DFT results

Calculations on Cu4Rh [I4/m] with optB88-vdW yield a density of states within about 0.4 eV of the Fermi energy of 0.626 states/eV per atom.